DFT results

Compound & Symmetry & Theory & Result & measured \\
\hline
smithsonite (ZnCO$_{3}$) & R$\bar{3}$c, No. 167 & PBE0 & ΔH$_{f}$ -1.52 eV per atom & formation enthalpy -812.78 kJ/mol (298.15 K) \\
Fe$_{2}$WSi & P3m1, No. 156 & DFT (r2SCAN) & magnetic moment per atom 0.05 μ_B/atom & - \\
PrPd6Zn & Fm-3m & DFT (r2SCAN) & atomic volume 16.5 Å³/atom & - \\
ScCrC$_{2}$ & Pmmn, No. 59 & DFT (r2SCAN) & magnetic moment per atom 0.28 μ_B/atom & - \\
KCo$_{2}$P$_{2}$ & I4/mmm, No. 139 & DFT (r2SCAN) & density ρ 4.15 g cm⁻³; energy relative to competing phases -84 meV per atom; E$_{coh}$ 4.00 eV per atom; density of states at the Fermi level 0.34 per eV per atom & - \\
KNiF$_{4}$ & Cmcm, No. 63 & r²SCAN+U & density ρ 3.62 g cm⁻³ & - \\
Ho$_{3}$Os$_{4}$Ge$_{13}$ & Pm$\bar{3}$n, No. 223 & DFT (r2SCAN) & ΔH$_{f}$ -0.33 eV per atom & - \\
CuFeCl$_{4}$ & P$\bar{4}$2c, No. 112 & r²SCAN+rVV10 & atomic volume 23.3 Å³/atom & - \\
Zn2SnS4 & I-42m & r²SCAN+rVV10 & atomic volume 22.0 Å³/atom & - \\
VIrB & Pnma, No. 62 & DFT (r2SCAN) & K$_{0}$ 302 GPa & - \\
ZrB & Pbam, No. 55 & DFT (PBE) & shear modulus 110.9 GPa; elastic modulus 271 GPa & - \\
Cs$_{4}$PbMnSe$_{4}$ & I222, No. 23 & DFT (PBE) & magnetic moment per atom 0.00 μ_B/atom & - \\